{"compound": "LaScGe₃", "space_group": "P6₃/mmc", "method": "r2SCAN", "modulus of rigidity (G) [GPa]": 48, "Young's modulus of elasticity [GPa]": 121}
{"compound": "MnRu₅Ga₄", "space_group": "P4/mmm", "method": "r2SCAN", "ΔHf [eV per atom]": -0.31}
{"compound": "La₂MgO₂Se₂", "space_group": "P4₂/nmc", "method": "r2SCAN", "ΔHf [eV per atom]": -2.85}
{"compound": "BaAs₂S₄", "space_group": "P2₁/c", "method": "r²SCAN+rVV10", "ΔHf [eV per atom]": -0.90}
{"compound": "CaAu₆Al₄", "space_group": "P6̄m2", "method": "r2SCAN", "remark": "with spin-orbit coupling", "decomposition energy ΔEd (compound minus competing phases) [meV atom⁻¹]": 52}
{"compound": "CdBeS2", "space_group": "I-42d", "system": "neutral Cd vacancy", "method": "r2SCAN", "total magnetic moment change ΔM upon vacancy formation [Bohr magnetons]": 0.00}
{"compound": "AlTaO4", "space_group": "P2/c", "method": "HSE06", "ΔHf [eV per atom]": -3.03}
{"compound": "BaPd2Ga", "space_group": "Pmmn", "method": "r²SCAN+rVV10", "bulk elastic modulus [GPa]": 60}
{"compound": "Na4US5", "space_group": "I4/m", "method": "r2SCAN", "net magnetic moment μ [Bohr magnetons per atom]": 0.00}
{"compound": "SrMoO₃", "space_group": "Imma", "method": "r2SCAN", "maximum atomic magnetic moment μ_max [Bohr magnetons]": 0.80, "saturation magnetization [T]": 0.00, "spin polarization ratio at the Fermi energy (absolute value) [%]": 0.00, "energy by which FM order is favored over the best competing order [meV per magnetic atom]": -110}
{"compound": "Li₃YPt₂", "space_group": "C2/m", "method": "r2SCAN", "modulus of rigidity (G) [GPa]": 22, "Young's modulus of elasticity [GPa]": 60}
{"compound": "Sr₃MoO₆", "space_group": "R3̄", "system": "Ge at the Mo position (Ge_Mo)", "method": "the study of a defect (r²SCAN, against HSE06's band edges, with one trapped carrier's self-interaction removed)", "ΔEf of the defect at midgap under optimal growth conditions for its formation [eV]": 2.93}
{"compound": "MgZn₇Se₈", "space_group": "F4̄3m", "method": "r2SCAN", "ion-clamped dielectric constant (r²SCAN)": 6.11}
{"compound": "InSiSe₃", "space_group": "R3̄", "method": "rev-vdW-DF2", "net magnetic moment μ [Bohr magnetons per atom]": 0.00}
{"compound": "Li₃AsO₄", "space_group": "Pmn2₁", "method": "r2SCAN", "V/N [Å³ per atom]": 10.4}
{"compound": "LaMg₃Rh", "space_group": "P2₁/m", "system": "(001) surface", "method": "r2SCAN", "work function [eV]": 3.66}
{"compound": "Sr2Al(CO3)F5", "space_group": "P21/c", "method": "r2SCAN", "STH level depth [eV]": 2.83, "hole self-trapping energy [eV]": 1.223}
{"compound": "alpha-Ti₃O₅", "system": "(023) surface", "method": "r2SCAN", "r²SCAN ΔE_ads(F) [eV]": -1.748}
{"compound": "C₆ON₄", "space_group": "P2₁/c", "system": "(100) surface", "method": "r²SCAN+rVV10", "ionization potential (IP) [eV]": 9.09}
{"compound": "KSc₄Te₆", "space_group": "Cmcm", "method": "r²SCAN+rVV10", "modulus of rigidity (G) [GPa]": 24, "Young's modulus of elasticity [GPa]": 61}
{"compound": "Sr3(AsO4)2", "space_group": "R-3m", "method": "r2SCAN", "theoretical density [g/cm3]": 4.96, "decomposition energy ΔEd (compound minus competing phases) [meV atom⁻¹]": -162, "energy of cohesion [eV per atom]": 5.12}
{"compound": "La3Pd4Zn4", "space_group": "Immm", "system": "(011) surface", "method": "PBEsol", "work function [eV]": 3.09}
{"compound": "Sr2PtGe", "space_group": "P21/m", "method": "r²SCAN+rVV10", "net magnetic moment μ [Bohr magnetons per atom]": 0.00}
{"compound": "K₂SO₄", "space_group": "Pnma", "system": "(001) surface", "method": "r2SCAN", "ionization potential (IP) [eV]": 5.37}
{"compound": "SrBiFeTiO₆", "space_group": "R3", "method": "r²SCAN+U+rVV10", "modulus of rigidity (G) [GPa]": 71, "Young's modulus of elasticity [GPa]": 180}
{"compound": "Co₃Ir₇", "space_group": "C2/m", "system": "dilute Pd impurity", "method": "r2SCAN", "enthalpy of solution of Pd [eV]": 0.22, "E_sol(Pd) at the solubility limit [eV]": 0.26, "change in supercell volume due to one Pd atom [Å^3]": 0.6}
{"compound": "Ni₄Al", "space_group": "I4/m", "system": "(001) surface", "method": "r2SCAN", "surface energy γ [J/m2]": 2.45}
{"compound": "Rb3Pd4F12", "space_group": "Im-3m", "method": "r²SCAN+rVV10", "theoretical density [g/cm3]": 5.07, "decomposition energy ΔEd (compound minus competing phases) [meV atom⁻¹]": 38, "energy of cohesion [eV per atom]": 3.63, "DOS at the Fermi level [per eV per atom]": 0.41}
{"compound": "Sc₂SiTe", "space_group": "R3̄m", "system": "(101̄4) surface", "method": "the study of adsorption in HSE06 (starting from r²SCAN's structures)", "CO adsorption energy (HSE06) [eV]": -0.69}
{"compound": "rhombohedral LaOF", "system": "(0001) surface", "method": "r2SCAN", "ionization potential (IP) [eV]": 6.01}
{"compound": "TiTc₂Sb", "space_group": "Fm3̄m", "method": "r2SCAN", "theoretical density [g/cm3]": 9.71, "decomposition energy ΔEd (compound minus competing phases) [meV atom⁻¹]": -57, "energy of cohesion [eV per atom]": 5.34, "DOS at the Fermi level [per eV per atom]": 0.50}
{"compound": "Fe₈Ni", "space_group": "I4/mmm", "system": "(301) surface", "method": "r2SCAN", "work function [eV]": 4.85}